Relaxed structures from a DFT study of interstitial C near the interface of SiO2 on 4H-SiC(1-100)

They can include metastable forms and reference structures, such as a clean host or a free molecule. Learned potentials proposed many of the starting structures, and made any amorphous part.

A periodic cell (C81H4O69Si112, charge -2), relaxed in r2SCAN:
266
Lattice="12.3112 0 0 0 10.0772 0 -0.1149 0.7693 25.09" pbc="T T T"
Si 10.717 4.877 0.044
Si 4.494 5.318 0.167
C 4.586 7.217 0.206
H 3.029 10.07 0.197
Si 1.443 5.348 0.297
C 1.482 7.226 0.264
C 7.712 7.441 0.334
C 10.752 7.383 0.281
C 6.057 4.612 0.977
C 9.114 4.578 0.99
Si 6.064 2.715 1.127
Si 3.009 2.839 1.145
C 12.249 4.605 1.114
Si 3.037 7.806 1.148
Si 12.242 7.835 1.143
Si 9.271 7.977 1.101
Si 9.157 2.745 1.213
Si 12.295 2.712 1.153
C 3.002 4.724 1.187
Si 6.114 7.788 1.173
C 3.032 9.68 1.224
C 6.146 9.682 1.224
C 12.242 9.723 1.247
C 9.219 9.828 1.257
Si 4.577 0.251 2.046
C 4.53 2.152 2.025
Si 1.491 0.259 2.064
Si 7.655 0.26 2.117
Si 10.74 0.294 2.13
C 1.517 2.153 2.053
C 7.603 2.151 2.076
C 10.74 2.176 2.074
Si 6.104 5.271 2.833
Si 9.156 5.318 2.776
Si 3.018 5.308 2.942
Si 12.235 5.29 2.888
C 3.029 7.194 2.947
C 6.089 7.161 2.946
C 9.167 7.214 2.896
C 12.279 7.181 2.949
Si 1.491 2.776 3.819
Si 4.553 2.767 3.803
Si 7.635 2.78 3.816
Si 10.722 2.792 3.819
C 1.472 4.662 3.824
C 4.57 4.652 3.792
C 7.644 4.666 3.755
C 10.687 4.675 3.77
Si 1.486 7.804 3.832
Si 4.565 7.802 3.825
Si 7.648 7.793 3.808
Si 10.72 7.795 3.8
C 1.49 9.696 3.849
C 4.572 9.695 3.837
C 7.65 9.685 3.873
C 10.726 9.691 3.875
Si 3.029 0.24 4.715
Si 6.109 0.243 4.717
Si 9.19 0.243 4.736
Si 12.264 0.245 4.73
C 3.023 2.138 4.712
C 6.098 2.14 4.697
C 9.184 2.144 4.713
C 12.258 2.147 4.714
Si 7.648 5.283 5.548
Si 1.479 5.281 5.598
Si 4.572 5.276 5.57
Si 10.709 5.287 5.556
C 1.495 7.173 5.626
C 4.568 7.171 5.61
C 7.652 7.172 5.598
C 10.724 7.176 5.598
Si 3.024 2.754 6.473
Si 6.109 2.754 6.456
Si 9.191 2.757 6.482
Si 12.255 2.759 6.48
C 3.031 4.643 6.489
C 6.11 4.641 6.453
C 9.186 4.646 6.468
C 12.24 4.648 6.486
Si 3.034 7.787 6.501
Si 6.117 7.79 6.476
Si 9.192 7.792 6.483
Si 12.258 7.79 6.495
C 3.03 9.678 6.501
C 6.115 9.679 6.495
C 9.198 9.682 6.514
C 12.265 9.68 6.511
C 4.572 2.122 7.334
Si 1.489 0.228 7.383
Si 4.574 0.225 7.362
Si 7.657 0.23 7.375
Si 10.735 0.233 7.4
C 1.476 2.125 7.365
C 7.649 2.125 7.358
C 10.731 2.133 7.4
Si 6.112 5.263 8.223
Si 9.194 5.267 8.249
Si 3.038 5.26 8.275
Si 12.243 5.265 8.27
C 3.045 7.154 8.291
C 6.132 7.155 8.251
C 9.2 7.161 8.268
C 12.258 7.158 8.29
Si 1.472 2.731 9.131
Si 4.58 2.738 9.083
Si 7.651 2.741 9.123
C 1.473 4.622 9.149
C 7.644 4.629 9.097
Si 4.611 7.765 9.148
Si 7.665 7.781 9.15
C 4.586 9.65 9.134
Si 10.736 2.746 9.185
C 4.597 4.627 9.165
C 10.712 4.638 9.209
Si 1.496 7.775 9.164
Si 10.72 7.781 9.182
C 1.49 9.662 9.168
C 7.67 9.668 9.154
C 10.746 9.671 9.187
C 3.039 2.078 9.922
C 6.097 2.099 9.968
C 9.183 2.109 10.029
Si 3.05 10.256 10.015
Si 6.12 10.292 10.004
C -0.03 2.122 10.115
Si -0.032 10.294 10.096
Si 9.207 10.303 10.054
Si 7.639 5.258 10.846
Si 1.475 5.256 10.918
C 1.506 7.147 10.948
C 4.659 7.136 10.936
C 7.674 7.157 10.935
Si 4.64 5.243 10.979
Si 10.708 5.279 11.016
C 10.706 7.172 10.99
Si 3.027 2.72 11.622
Si 6.057 2.694 11.722
C 3.027 4.608 11.749
Si 9.2 2.702 11.803
C 9.112 4.58 11.783
Si 3.105 7.718 11.779
Si -0.044 7.772 11.829
Si 6.171 7.819 11.836
C 3.072 9.589 11.797
C 6.134 9.694 11.774
C 9.218 9.713 11.845
Si -0.026 2.766 11.929
C 6.199 4.568 11.862
C -0.052 4.659 11.922
Si 9.174 7.836 11.864
C -0.017 9.638 11.901
C 4.505 2.108 12.605
C 7.594 2.126 12.641
C 1.602 2.064 12.659
C 10.726 2.097 12.728
Si 1.575 10.233 12.71
Si 4.588 10.293 12.662
Si 7.646 10.334 12.691
Si 10.763 10.297 12.805
O 8.686 4.955 13.158
O 3.283 6.944 13.232
O 12.188 7.086 13.325
Si 7.141 4.461 13.53
Si 2.989 5.354 13.458
O 6.394 7.493 13.46
O 8.989 7.562 13.491
Si 0.07 5.488 13.616
H 10.661 2.491 13.752
O 7.298 2.847 13.892
O 2.104 2.549 13.959
Si 3.75 2.784 14.147
H 4.629 9.831 14.064
O 1.56 5.277 14.192
O 1.793 9.734 14.239
O 7.618 9.703 14.201
O 3.989 4.412 14.34
Si 7.676 8.069 14.338
O 10.858 9.802 14.366
O 11.406 4.955 14.786
O 6.622 5.117 14.872
O 4.174 2.055 15.497
O 2.895 7.718 15.736
Si 1.856 8.969 15.671
O 7.714 7.729 15.911
O 0.336 8.447 15.898
Si 11.263 9.293 15.863
Si 11.359 4.541 16.357
Si 6.124 5.109 16.413
O 11.049 2.953 16.481
O 5.115 6.364 16.524
O 10.093 8.419 16.507
O 2.341 10.04 16.793
O 11.537 10.549 16.821
Si 4.029 7.487 16.898
Si 4.205 2.774 16.953
O 5.492 3.723 16.952
O 10.138 5.318 17.032
O 0.465 4.814 17.123
O 2.964 3.79 17.151
Si 8.646 8.195 17.205
O 4.681 8.979 17.151
O 7.459 5.158 17.262
Si 11.723 1.887 17.508
O 0.955 2.315 17.732
Si 3.634 10.073 17.807
Si 1.53 3.827 17.875
O 8.083 9.545 17.887
O 4.208 1.51 17.962
Si 8.846 5.386 18.007
O 3.238 7.073 18.242
O 8.764 6.998 18.322
O 11.072 1.919 18.972
O 8.971 4.185 19.094
O 3.214 9.513 19.259
O 1.753 4.238 19.412
Si 7.991 9.995 19.486
O 7.94 1.593 19.606
Si 3.41 7.918 19.647
O 9.456 9.505 20.013
O 6.719 9.219 20.094
Si 8.548 3.013 20.196
O 4.857 7.63 20.19
O 11.761 8.077 20.339
O 2.126 7.498 20.529
Si 11.264 1.994 20.591
Si 1.157 4.25 20.921
O 0.157 2.978 21.046
Si 10.698 9.162 20.982
O 9.863 2.628 21.073
O 0.382 5.663 21.123
Si 0.644 7.275 21.119
O 7.583 3.806 21.215
O 6.591 6.228 21.175
Si 6.247 7.906 21.174
O 11.504 10.579 21.162
O 2.397 4.066 21.981
Si 7.567 5.241 21.999
O 7.677 8.287 22.022
O 9.009 6.034 22.172
O 10.158 8.533 22.362
O 5.288 8.152 22.515
O 0.627 7.886 22.609
Si 8.898 7.576 22.784
O 2.902 9.044 23.185
Si 2.716 4.519 23.503
O 7.18 4.831 23.551
Si 4.456 8.887 23.619
Si 1.378 8.818 23.675
O 0.728 10.324 23.707
O 5.021 10.431 23.729
O 4.052 5.448 23.752
O 7.662 0.839 23.921
O 10.482 0.933 23.904
O 1.439 5.449 23.897
H 10.686 4.668 24.036
O 10.646 7.093 24.378
C 7.878 7.392 24.375
Si 6.174 1.069 24.591
Si 11.962 1.059 24.601
Si 9.071 1.245 24.636
O 2.842 3.289 24.598
O -0.074 2.68 24.785
O 5.917 2.674 24.78
O 9.021 2.862 24.81
Si 7.425 5.704 24.921

A periodic cell (C81H4O69Si112, charge -2), relaxed in r2SCAN:
266
Lattice="12.3112 0 0 0 10.0772 0 -0.1149 0.7693 25.09" pbc="T T T"
C 4.59 7.197 0.127
Si 7.614 5.208 0.192
Si 4.515 5.294 0.177
C 7.705 7.097 0.181
H 2.998 10.031 0.173
Si 1.442 5.296 0.309
C 1.431 7.179 0.252
Si 10.702 5.148 0.368
C 10.717 7.031 0.371
Si 6.156 7.778 1.042
Si 6.054 2.706 1.135
Si 2.994 2.793 1.129
C 6.047 4.577 1.052
Si 3.031 7.768 1.097
Si 9.15 7.784 1.128
Si 9.145 2.712 1.23
Si 12.251 2.658 1.171
C 12.268 4.538 1.181
C 9.123 4.552 1.16
C 3.003 4.685 1.184
Si 12.234 7.76 1.199
C 3.003 9.638 1.199
C 12.184 9.645 1.209
C 6.119 9.671 1.153
C 9.15 9.677 1.185
Si 1.46 0.198 2.038
Si 4.557 0.211 2.014
C 1.491 2.093 2.038
C 4.51 2.109 2.017
Si 7.621 0.195 2.081
Si 10.671 0.196 2.103
C 7.59 2.096 2.071
C 10.703 2.091 2.091
Si 6.087 5.231 2.86
Si 9.155 5.232 2.916
Si 12.255 5.208 2.95
Si 3.021 5.261 2.941
C 3.03 7.148 2.909
C 6.115 7.125 2.854
C 9.192 7.123 2.924
C 12.261 7.108 2.961
Si 1.483 2.713 3.818
Si 4.538 2.718 3.797
Si 7.618 2.718 3.824
Si 10.709 2.713 3.841
C 1.487 4.603 3.847
C 4.559 4.607 3.808
C 7.617 4.606 3.808
C 10.703 4.599 3.83
Si 7.643 7.744 3.78
Si 10.714 7.739 3.828
Si 1.492 7.754 3.817
Si 4.582 7.759 3.77
C 1.471 9.642 3.827
C 4.564 9.648 3.807
C 7.635 9.631 3.846
C 10.704 9.628 3.865
Si 3.02 0.191 4.696
Si 6.096 0.191 4.703
Si 9.17 0.189 4.73
Si 12.251 0.188 4.723
C 3.013 2.087 4.709
C 6.08 2.088 4.698
C 9.166 2.087 4.725
C 12.252 2.088 4.72
Si 1.485 5.232 5.615
Si 4.568 5.235 5.577
Si 7.636 5.235 5.58
Si 10.715 5.233 5.597
C 1.495 7.127 5.612
C 4.578 7.132 5.573
C 7.652 7.127 5.583
C 10.725 7.123 5.613
Si 3.017 2.711 6.473
Si 6.099 2.711 6.458
Si 9.182 2.712 6.492
Si 12.252 2.713 6.487
C 3.032 4.602 6.501
C 6.098 4.599 6.47
C 9.182 4.601 6.489
C 12.248 4.603 6.506
Si 3.042 7.748 6.481
Si 9.187 7.75 6.487
Si 12.26 7.749 6.499
Si 6.117 7.752 6.464
C 3.024 9.637 6.486
C 6.109 9.639 6.486
C 9.19 9.638 6.511
C 12.259 9.636 6.506
C 4.563 2.083 7.336
C 1.472 2.085 7.37
C 7.639 2.085 7.362
C 10.726 2.093 7.405
Si 1.485 10.266 7.378
Si 4.568 10.263 7.356
Si 7.649 10.268 7.373
Si 10.73 10.269 7.399
Si 6.106 5.23 8.233
C 6.132 7.122 8.247
Si 3.039 5.228 8.283
Si 9.193 5.234 8.263
Si 12.247 5.231 8.284
C 3.049 7.122 8.277
C 9.197 7.127 8.274
C 12.261 7.123 8.294
Si 1.469 2.701 9.135
Si 4.575 2.708 9.085
Si 7.646 2.71 9.124
C 7.64 4.599 9.104
Si 4.61 7.737 9.145
C 4.581 9.621 9.132
Si 10.735 2.716 9.191
C 1.475 4.592 9.16
C 4.594 4.598 9.175
C 10.714 4.609 9.218
Si 1.501 7.747 9.157
Si 7.663 7.752 9.155
Si 10.718 7.753 9.187
C 1.487 9.634 9.167
C 7.667 9.637 9.154
C 10.745 9.642 9.188
C 3.034 2.051 9.925
C 6.093 2.073 9.966
C 9.18 2.081 10.029
Si 3.045 10.23 10.019
Si 6.116 10.266 10.001
C -0.031 2.102 10.124
Si -0.033 10.274 10.099
Si 9.204 10.274 10.055
Si 7.64 5.237 10.848
Si 1.475 5.239 10.925
C 1.511 7.13 10.941
C 4.659 7.116 10.939
C 7.674 7.136 10.947
Si 4.639 5.222 10.985
Si 10.712 5.26 11.023
C 10.706 7.154 11.004
Si 3.025 2.7 11.621
Si 6.059 2.678 11.715
Si 9.201 2.685 11.798
C 3.025 4.59 11.754
C 9.116 4.561 11.776
Si 3.104 7.701 11.783
Si -0.035 7.768 11.82
Si 6.17 7.803 11.846
C 3.067 9.571 11.809
C 6.132 9.677 11.772
Si -0.024 2.755 11.943
C 6.202 4.551 11.864
C -0.053 4.652 11.941
Si 9.169 7.818 11.887
C -0.02 9.63 11.907
C 9.217 9.695 11.852
C 4.509 2.091 12.59
C 7.595 2.116 12.634
C 1.607 2.048 12.672
C 10.723 2.088 12.731
Si 1.57 10.217 12.728
Si 4.588 10.278 12.661
Si 7.643 10.327 12.683
Si 10.758 10.29 12.813
O 8.699 4.943 13.149
O 3.274 6.931 13.241
O 12.238 7.108 13.323
Si 7.156 4.449 13.525
Si 2.989 5.338 13.46
O 6.385 7.503 13.478
O 8.971 7.565 13.522
Si 0.079 5.511 13.626
H 10.65 2.482 13.755
O 7.304 2.836 13.889
O 2.128 2.531 13.968
Si 3.776 2.779 14.128
H 4.629 9.828 14.067
O 1.562 5.247 14.203
O 7.609 9.724 14.202
O 4.014 4.407 14.32
O 1.758 9.723 14.265
Si 7.658 8.094 14.364
O 10.836 9.826 14.386
O 11.385 5.103 14.818
O 6.672 5.128 14.867
O 4.254 2.072 15.471
Si 1.8 8.99 15.717
O 2.82 7.721 15.787
Si 11.208 9.392 15.915
O 7.67 7.82 15.956
O 0.265 8.513 15.973
O 11.074 3.072 16.413
Si 11.366 4.666 16.38
Si 6.152 5.17 16.397
O 5.126 6.419 16.431
O 9.983 8.633 16.604
O 11.526 0.597 16.828
O 2.316 10.065 16.829
Si 4.242 2.835 16.903
Si 4.054 7.54 16.856
O 2.988 3.85 17.019
O 5.524 3.788 16.954
O 4.686 9.055 17.021
O 0.489 4.91 17.133
O 10.165 5.412 17.129
O 7.479 5.251 17.262
Si 8.537 8.331 17.283
Si 11.739 2.03 17.462
O 0.988 2.401 17.67
Si 1.588 3.903 17.807
Si 3.672 10.134 17.756
O 4.214 1.583 17.924
O 7.848 9.612 18.025
Si 8.835 5.504 18.058
O 3.4 7.135 18.271
O 8.727 7.113 18.366
O 11.088 2.213 18.916
O 8.919 4.34 19.187
O 3.408 9.586 19.246
O 1.925 4.283 19.334
Si 3.696 8.009 19.642
O 9.748 9.792 19.591
Si 8.141 10.156 19.581
O 7.997 1.754 19.806
O 5.259 7.786 19.93
O 12.048 8.276 20.161
Si 8.616 3.213 20.364
Si 11.36 2.196 20.521
O 2.423 7.597 20.57
O 7.214 9.316 20.609
Si 10.908 9.363 20.646
Si 1.302 4.377 20.828
O 0.563 5.815 20.936
O 11.687 0.682 20.984
O 0.253 3.161 20.983
Si 0.875 7.415 20.991
O 9.987 2.785 21.123
Si 6.244 8.099 21.341
O 6.894 6.569 21.363
O 7.82 4.103 21.479
O 10.03 8.79 21.837
O 2.488 4.157 21.937
O 4.772 8.338 22.109
Si 7.863 5.588 22.202
O 9.34 6.32 22.236
O 0.707 7.913 22.509
Si 9.495 7.81 22.992
O 6.84 8.483 23.055
O 2.83 9.203 23.345
Si 2.739 4.514 23.496
Si 4.417 8.945 23.547
Si 1.32 8.824 23.676
O 0.62 10.302 23.674
O 4.979 10.489 23.674
O 7.596 0.985 23.848
O 4.087 5.411 23.768
O 7.4 5.372 23.761
C 7.945 8.234 23.837
O 10.428 0.872 23.876
O 1.44 5.418 23.899
O 10.756 8.035 24.038
H 10.625 5.46 24.062
Si 6.123 1.13 24.539
Si 11.893 1.046 24.579
Si 9.014 1.203 24.601
O 2.822 3.263 24.573
O 5.88 2.737 24.753
O 12.156 2.662 24.784
O 9.066 2.833 24.831

A periodic cell (C81H4O69Si112, charge -2), relaxed in r2SCAN:
266
Lattice="12.3112 0 0 0 10.0772 0 -0.1149 0.7693 25.09" pbc="T T T"
Si 4.494 5.314 0.181
C 1.447 7.223 0.232
C 4.566 7.211 0.211
H 3.022 10.061 0.189
Si 10.665 5.249 0.299
Si 1.433 5.336 0.3
C 10.65 7.145 0.315
C 7.686 7.416 0.375
C 6.042 4.591 1.001
Si 6.047 2.707 1.142
Si 2.993 2.829 1.139
C 9.093 4.562 1.072
Si 3.016 7.797 1.132
Si 12.215 7.813 1.136
Si 9.169 2.742 1.231
Si 12.261 2.726 1.154
C 12.241 4.61 1.154
C 2.989 4.717 1.191
Si 6.096 7.794 1.165
Si 9.196 7.934 1.191
C 3.014 9.67 1.217
C 6.125 9.687 1.231
C 12.212 9.698 1.202
C 9.213 9.798 1.245
Si 1.468 0.244 2.04
Si 4.558 0.244 2.047
C 1.491 2.14 2.04
C 4.507 2.14 2.033
Si 7.641 0.246 2.111
Si 10.727 0.276 2.124
C 7.601 2.135 2.077
C 10.737 2.155 2.094
Si 6.088 5.258 2.84
Si 9.123 5.275 2.841
Si 3.006 5.294 2.946
Si 12.236 5.256 2.924
C 3.007 7.181 2.936
C 6.074 7.151 2.948
C 9.164 7.177 2.941
C 12.237 7.156 2.924
Si 1.477 2.754 3.818
Si 4.536 2.754 3.806
Si 7.621 2.756 3.823
Si 10.713 2.769 3.837
C 1.468 4.643 3.842
C 4.555 4.64 3.801
C 7.614 4.642 3.788
C 10.679 4.652 3.8
Si 1.465 7.791 3.814
Si 4.548 7.788 3.822
Si 7.626 7.776 3.82
Si 10.706 7.779 3.824
C 1.467 9.681 3.832
C 4.555 9.68 3.836
C 7.64 9.668 3.871
C 10.715 9.672 3.874
Si 3.011 0.225 4.71
Si 6.093 0.226 4.716
Si 9.178 0.226 4.739
Si 12.252 0.229 4.732
C 3.007 2.122 4.713
C 6.082 2.122 4.7
C 9.172 2.125 4.723
C 12.25 2.128 4.724
Si 1.471 5.264 5.61
Si 4.559 5.262 5.577
Si 7.631 5.265 5.57
Si 10.701 5.269 5.579
C 1.476 7.159 5.612
C 4.554 7.157 5.609
C 7.641 7.156 5.606
C 10.718 7.158 5.612
Si 3.011 2.739 6.477
Si 6.097 2.738 6.46
Si 9.181 2.741 6.49
Si 12.248 2.744 6.489
C 3.022 4.629 6.498
C 6.094 4.626 6.465
C 9.176 4.63 6.481
C 12.235 4.633 6.499
Si 3.02 7.774 6.496
Si 6.104 7.776 6.48
Si 9.182 7.778 6.492
Si 12.251 7.777 6.503
C 3.015 9.664 6.497
C 6.104 9.665 6.495
C 9.19 9.667 6.517
C 12.257 9.665 6.513
C 4.56 2.108 7.337
C 1.468 2.111 7.373
C 7.638 2.11 7.361
C 10.724 2.119 7.406
Si 1.48 10.293 7.388
Si 4.562 10.289 7.362
Si 7.647 10.293 7.377
Si 10.728 10.297 7.405
Si 6.103 5.25 8.232
Si 3.032 5.248 8.282
Si 9.188 5.254 8.259
Si 12.24 5.252 8.28
C 3.035 7.142 8.287
C 6.124 7.142 8.254
C 9.194 7.148 8.274
C 12.255 7.145 8.296
Si 1.467 2.72 9.139
Si 4.572 2.726 9.087
Si 7.644 2.729 9.126
C 7.637 4.617 9.101
Si 4.602 7.753 9.149
C 4.578 9.638 9.134
Si 10.732 2.734 9.192
C 1.469 4.61 9.156
C 4.59 4.615 9.171
C 10.708 4.626 9.215
Si 1.492 7.764 9.168
Si 7.658 7.769 9.153
Si 10.716 7.77 9.188
C 1.484 9.651 9.172
C 7.664 9.655 9.154
C 10.743 9.66 9.191
C 3.033 2.067 9.928
C 6.091 2.088 9.967
C 9.178 2.097 10.029
Si 3.044 10.246 10.021
Si 6.114 10.281 10.003
C -0.033 2.114 10.124
Si -0.034 10.286 10.104
Si 9.202 10.292 10.056
Si 7.638 5.248 10.848
Si 1.475 5.248 10.924
C 4.655 7.126 10.937
C 7.672 7.147 10.937
Si 4.638 5.232 10.985
Si 10.71 5.269 11.021
C 1.506 7.139 10.95
C 10.706 7.163 10.995
Si 3.025 2.71 11.629
Si 6.057 2.685 11.721
Si 9.2 2.692 11.802
C 3.026 4.6 11.754
C 9.114 4.57 11.778
Si 3.104 7.711 11.786
Si -0.042 7.769 11.83
Si 6.168 7.81 11.837
C 3.07 9.581 11.804
C 6.132 9.684 11.771
C 9.218 9.704 11.847
Si -0.024 2.759 11.942
C 6.2 4.559 11.864
C -0.05 4.654 11.928
Si 9.172 7.827 11.868
C -0.014 9.633 11.908
C 4.507 2.099 12.601
C 7.595 2.116 12.638
C 1.605 2.053 12.676
C 10.723 2.091 12.731
Si 1.579 10.219 12.733
Si 4.588 10.285 12.664
Si 7.645 10.326 12.688
Si 10.765 10.292 12.81
O 8.694 4.942 13.152
O 3.282 6.943 13.241
O 12.205 7.091 13.326
Si 7.151 4.45 13.529
Si 2.995 5.349 13.463
O 6.389 7.487 13.459
O 8.985 7.553 13.491
Si 0.079 5.493 13.617
H 10.652 2.483 13.756
O 7.3 2.836 13.889
O 2.12 2.542 13.97
Si 3.768 2.782 14.145
H 4.633 9.824 14.066
O 1.566 5.267 14.195
O 7.615 9.698 14.197
O 4.008 4.41 14.33
Si 7.672 8.064 14.338
O 1.81 9.703 14.257
O 10.87 9.808 14.37
O 11.407 4.991 14.786
O 6.658 5.119 14.869
O 4.226 2.061 15.486
Si 1.862 8.958 15.708
O 2.885 7.691 15.81
O 7.711 7.73 15.909
O 0.331 8.465 15.929
Si 11.263 9.321 15.88
Si 11.389 4.585 16.359
Si 6.176 5.125 16.415
O 11.073 2.998 16.456
O 5.166 6.382 16.493
O 10.07 8.475 16.512
O 2.36 10.036 16.819
O 11.539 10.59 16.82
Si 4.253 2.797 16.934
Si 4.092 7.5 16.913
O 5.545 3.737 16.95
O 10.191 5.383 17.049
O 3.019 3.83 17.093
O 0.508 4.844 17.109
O 4.72 9.014 17.096
Si 8.624 8.233 17.204
O 7.516 5.167 17.257
Si 11.771 1.938 17.472
O 1.022 2.333 17.621
Si 1.586 3.842 17.822
Si 3.681 10.093 17.795
O 4.234 1.54 17.947
O 7.994 9.569 17.861
Si 8.891 5.434 18.018
O 8.77 7.043 18.323
O 3.436 7.085 18.324
O 11.181 2.063 18.951
O 9.049 4.245 19.107
O 3.344 9.537 19.267
O 1.838 4.204 19.366
Si 8.189 10.065 19.44
O 8.06 1.655 19.595
O 9.771 9.668 19.61
Si 3.657 7.97 19.702
O 12.146 8.229 20.079
Si 8.652 3.074 20.215
O 5.147 7.802 20.182
O 7.123 9.252 20.316
Si 11.365 2.049 20.57
O 2.421 7.51 20.643
Si 10.916 9.183 20.663
Si 1.244 4.301 20.873
O 0.528 5.751 20.999
Si 0.855 7.355 21.015
O 9.963 2.655 21.081
O 0.23 3.052 21.061
O 11.635 10.616 21.076
O 6.798 6.322 21.246
O 7.718 3.876 21.254
Si 6.478 7.979 21.32
O 10.191 8.317 21.743
O 2.461 4.115 21.961
Si 7.736 5.297 22.082
O 9.162 6.056 22.324
O 7.776 8.318 22.418
O 0.668 7.925 22.519
O 5.345 8.176 22.541
Si 9.193 7.654 22.92
O 2.917 9.055 23.195
Si 2.727 4.528 23.499
O 7.234 4.806 23.584
Si 1.379 8.831 23.633
Si 4.471 8.89 23.625
O 0.73 10.342 23.695
O 5.008 10.443 23.742
O 4.056 5.455 23.766
O 7.647 0.885 23.931
O 10.473 0.927 23.888
O 1.429 5.433 23.903
H 10.705 5.593 23.992
O 10.428 8.265 24.011
C 7.929 7.32 24.47
Si 6.16 1.083 24.599
Si 11.954 1.087 24.566
Si 9.066 1.252 24.63
O 2.837 3.29 24.59
O 5.891 2.684 24.79
O 12.193 2.71 24.776
O 9.076 2.871 24.825
Si 7.428 5.677 24.956
